acetone adsorbed on Ir(111), with a quarter layer of O in fcc hollows (2×2), coverage 0.98 per nm², intact | vdW-DF2 | shortest bond length between an O atom of the adsorbate and an Ir atom of the surface: 2.27 Å